Crystal, Symmetry, System, Functional, Remark, Result
bare Al(111), -, "F atom (in F5W; bonded to W; F-W 1.90 Å) of the adsorbed product of the step WF6 → WF5* + F*, coverage 0.91 per nm²", r2SCAN ΔSCF on r2SCAN+rVV10 geometries, not checked against measurements; the product may have lower forms, "core-level F 1s binding-energy shift (relative to F bonded to W in gaseous WF6, after adding the adsorbate-free surface's work function) -6.22 eV; initial-state part of the F 1s shift (relative to F bonded to W in gaseous WF6, after adding the adsorbate-free surface's work function) -3.51 eV; final-state (screening) part of the F 1s shift (relative to F bonded to W in gaseous WF6, after adding the adsorbate-free surface's work function) -2.71 eV"
interstitial Ti in amorphous W2C, -, "relaxation started from the biggest holes in the network, averaged over sites", r2SCAN meta-GGA, "this method missed its lab check; a learned potential made the glass; the glass settled further at some sites; other atoms move most in some hops; an estimate, as the glass settled further at some sites; some hops end in hardly any well; single hops understate the barrier to diffusion", solution energy at the easiest hop's saddle (against bulk Ti) 2.43 eV
pre-reaction complex of the gas-phase protolysis AlH(CH3)2 + H2O2 → AlH(CH3)(OOH) + CH4, -, 2S+1 = 1, r2SCAN-D4//ωB97X-D3(BJ), not checked against measurements, enthalpy at 298 K relative to the separated reactants -80.9 kJ/mol
monoclinic Ga2O3, -, "Fe_Ga-Zn_Ga complex, charge 0, spin 2, on the Ga site with 4 O at a mean 1.84 Å and the Ga site with 6 O at a mean 2.00 Å, about C1 symmetry, nucleus: O with 2 Ga at 1.85 to 1.94 Å and 1 Fe at 1.96 Å, 1.96 Å from the atom with the most spin", r2SCAN on HSE06 geometries, -, quadrupole coupling eQVzz/h of ¹⁷O 4.28 MHz; net spin on the atom (in its Voronoi cell) 0.168 electrons
transition state of the gas-phase protolysis MoO2(acac)2 + H2O2 → MoO2(acac)(OOH) + Hacac, -, "singlet path; Hacac: acetylacetone (enol), acac: acetylacetonate", ωB97X-D3(BJ), -, H-O distance (forming bond) 1.24 Å; H-O Mayer bond order (forming bond) 0.48
wurtzite AlN, -, "Ga_Al-Ge_Al complex, charge 0, spin 1/2, about Cs symmetry, nucleus: N with 3 Al at 1.86 to 1.89 Å and 1 Ge at 1.99 Å, 1.99 Å from the atom with the most spin", HSE06 hybrid DFT, this charge is never the stable one, principal ¹⁴N hyperfine value (smallest in size) 66.3 MHz; principal ¹⁴N hyperfine value (middle in size) 66.6 MHz; principal ¹⁴N hyperfine value (largest in size) 83.0 MHz; core-polarization part of the isotropic ¹⁴N hyperfine coupling -4.32 MHz
reaction (CH3)2NNH2* → N(CH3)2* + NH2* on Ir(111) precovered with 1.9 (MeCp) per nm², -, lateral cell area: 1.61 nm², optB88-vdW//rev-vdW-DF2, the same calculation in rev-vdW-DF2 missed its lab check on clean surfaces' barriers; the clean surface's cell may differ in width, "energy of the transition state less that on the clean surface, both relative to the gas 0.52 eV"
amorphous ZrF4, -, "reaction Zr* + 4 F* + 2 NH3(g) → Zr vacancy + ZrF4(NH3)2(g) at a top Zr atom (originally bonded to 6 F), 1.39 nm² cell", HSE06-D3(BJ)//r2SCAN+rVV10, not checked against measurements; one site of one small amorphous model, overall reaction energy per atom removed 0.94 eV
gas-phase dissociation S(NEtMe)2 → S(NEtMe) + NEtMe, -, -, CCSD(T)//ωB97X-D3(BJ), not checked against measurements, bond dissociation energy at 0 K 2.08 eV
amorphous gallium zinc oxide with an atomic Ga:Zn ratio of 1:2, -, "Zn atom (bonded to 4 O; 3.58 Å from the defect) at an O vacancy holding one H (charge +1; as H on metal; the missing O was bonded to 1 Ga and 2 Zn; nearest metals Ga at 1.8 Å, Zn at 1.9 Å, Zn at 2.4 Å, Zn at 3.3 Å and Zn at 3.4 Å)", HSE06 on r2SCAN geometries, such values missed their lab check; a learned potential made the glass, quadrupole coupling C_Q of ⁶⁷Zn -25.4 MHz
the aqueous cleavage of the Si-Cl bond of Si(SiH3)3-Cl (a cluster model of silicon after a halogen's etch) by HF2⁻, -, "4 further explicit waters, etchant at 1 mol/L, associative path", ωB97M-V/SMD//B3LYP-D4, this method missed its lab check, "Gibbs energy of the reactant complex relative to the separated reactants (25 °C) 15.2 kJ/mol; Gibbs energy of the intermediate relative to the separated reactants (adduct, 25 °C) -14.4 kJ/mol; Gibbs energy of the product complex relative to the separated reactants (25 °C) -24.5 kJ/mol"
amorphous indium gallium oxide with an atomic In:Ga ratio of 1:2, -, "O atom (bonded to 2 In and 2 Ga at 1.89 to 2.43 Å), quenched, defect-free, sample ID 3", LAK on r2SCAN geometries, "such values missed their lab check; a learned potential made the glass; the sign means little, as η is near 1", quadrupole coupling C_Q of ¹⁷O 2.00 MHz
product complex of the gas-phase ligand exchange AlH(CH3)2 + Al(N(CH3)2)3 → AlH(N(CH3)2)(CH3) + Al(N(CH3)2)2(CH3), -, 2S+1 = 1, ωB97M-V//ωB97X-D3(BJ), not checked against measurements, enthalpy at 298 K relative to the separated reactants -246.6 kJ/mol
α-Al2O3, "R-3c, rhombohedral", "F_O-Zr_Al complex, charge -1, spin 1/2, about C1 symmetry, nucleus: F with 1 Al at 1.73 Å and 1 Zr at 2.11 Å, part of the defect, 2.11 Å from the atom with the most spin", PBEsol on HSE06 geometries, in a test radical the isotropic part was over 25% off the all-electron value, isotropic ¹⁹F hyperfine coupling a 21.5 MHz; axial ¹⁹F hyperfine coupling b (A∥ = a + 2b) 64.0 MHz
atomic I adsorbed on Si-terminated NbSi2(10-12) precovered with 15.6 Si per nm², -, lateral cell area: 1.53 nm², RPBE//rev-vdW-DF2, the same calculation in rev-vdW-DF2 missed its lab check on clean surfaces; the surface itself rearranges; the layer rearranges into a lower form than its reference; an adsorbed state may be short-lived; the layer has a lower arrangement that the search missed; the layer is metastable, adsorption energy (negative if bound) -2.17 eV; change in adsorption energy from the clean surface (positive if weaker) 0.08 eV
ligand-dissociation step Mo(cyclo[CCHCHCHCH])(CH2CHCH2)(CO)2* ⟶ Mo(CH2CHCH2)(CO)2* + cyclo[CCHCHCHCH]* at the Mo(321) surface, -, -, harmonic transition-state theory on rev-vdW-DF2, "this method missed its lab check on barriers; an adsorbate's ring lies on the surface, and has nearly left its metal; the saddle has no imaginary mode on a rigid slab", log10 of the forward rate constant in s⁻¹ (200 °C) 4.8; log10 of the forward rate constant in s⁻¹ (300 °C) 6.3; log10 of the forward rate constant in s⁻¹ (400 °C) 7.3
adsorbed SiF on Rh(100), -, -, rev-vdW-DF2, -, shortest bond from adsorbate Si to surface Rh 2.38 Å; F-Si bond length within the adsorbate 1.61 Å
"OH-terminated m-HfO2(-111) (terminal OH: 2.3 nm⁻², bridging OH: 2.3 nm⁻²)", -, "Cl atom (bonded to P) of intact adsorbed PCl3, adsorbed at a surface density of 0.76 × 10¹⁴ per cm²", HSE06 ΔSCF on r2SCAN+rVV10 geometries, "its lab check passed, but had no case like this; at best metastable, as a reacted form is lower", "core-level Cl 2p3/2 binding energy (from the vacuum level of the adsorbate-free surface, calibrated to one measured line) 205.30 eV"
nitrogen-containing SiO2 on the (001) surface of silicon, -, O atom (bonded to 2 Si at 1.62 to 1.64 Å with an angle of 129°; 2.8 Å from the defect's centre; 4.9 Å into the amorphous SiO2 from the interface) at a Si dangling bond (backed by three O) with added OH (charge 0; 5.4 Å into the amorphous SiO2 from the interface) in a stack, PBEsol ΔSCF on HSE06 geometries, atoms' shifts narrowly missed their lab check; one small model of the interface, core-level O 1s binding-energy shift (relative to the same atom without the defect) 0.35 eV; initial-state part of the O 1s shift (relative to the same atom without the defect) 0.42 eV; final-state (screening) part of the O 1s shift (relative to the same atom without the defect) -0.07 eV
"AlH(CH3)2* dissociation to Al(CH3)2* + H* over Cl-precovered (9.6 nm⁻²), Al-terminated θ-CuAl2(001)", -, lateral cell area: 1.46 nm², r2SCAN+rVV10//rev-vdW-DF2, "the same calculation in rev-vdW-DF2 missed its lab check on clean surfaces' barriers; the layer has a lower arrangement that the search missed; the surface itself rearranges; the layer rearranges into a higher form than its reference, and a lower one may exist; may include a further rebuilding of the surface; any barrier to entering the layer is left out", energy of the transition state relative to the gas-phase reactant -1.11 eV
O interstitial near the interfaces of a Hf0.5Zr0.5O2/SiO2/Si(001) gate stack, -, "1.5 Å into the amorphous SiO2 from interface 3, the second interface of SiO2 with Hf0.5Zr0.5O2, bonded to 1 O + 1 Si at charge 0, bonded to 2 Si at charge -2", HSE06 hybrid DFT, one site in one model; one charge is only metastable; not converged with the cell's size; this method missed its lab check; includes rebonding, mass-weighted displacement ΔQ between the charge states (-1/-2) 12.8 amu^½ Å
"amorphous mixed oxide of indium, gallium and zinc in the atomic proportions 2:1:1", -, "O atom (neighbours Ga at 1.83 Å (which has 4 O), In at 2.13 Å (5 O), In at 2.16 Å (5 O)), defect-free, melt-quenched sample 7, broadened by 1 eV, energy scale aligned to the experimental peak of ZnO", r2SCAN with a full core hole, such values missed their lab check; a learned potential made the glass, onset of the O K-edge absorption (where the cross-section reaches 0.25 Mb) 531.90 eV; centroid of the O K-edge absorption (over 528 to 548 eV) 538.46 eV; peak energy of the O K-edge absorption (1st of 4 peaks) 533.7 eV; peak energy of the O K-edge absorption (2nd of 4 peaks) 536.0 eV; peak energy of the O K-edge absorption (3rd of 4 peaks) 537.9 eV; peak energy of the O K-edge absorption (4th of 4 peaks) 545.5 eV
the aqueous cleavage of the Ti-O bond of Ti(OH)3-OTi(OH)3 (a cluster model of TiO2) by HO2⁻ (keeping its O-O bond), -, "3 further explicit waters, etchant at 1 mol/L, a path on which the metal first binds the new group", LC-ωPBE-D3(BJ)/SMD//B3LYP-D4, "this method missed its lab check; in ωB97M-V/SMD it lies below a neighboring minimum, so is no barrier from that side; includes the metal's uptake of water; the metal may hold too few waters; forms with a further bridge, which can be much lower, were left out", "Gibbs energy of the third transition state relative to the separated reactants (H transfer, 25 °C) -46.5 kJ/mol"
Al diffusion along the Ru(0001)/Ti-terminated TiN(111) coincidence interface, -, "16:13 supercell match, relative rotation 13.9°, with the strain (0.3% and 0.3%) applied to TiN", DFT (PBEsol), the same calculation in r2SCAN missed its lab check; an idealized interface, migration barrier of the pair of substitutional Al and a vacancy on Ru sites (along [2-1-10]) 2.19 eV; migration barrier of the pair of substitutional Al and a vacancy on Ru sites (along [01-10]) 2.19 eV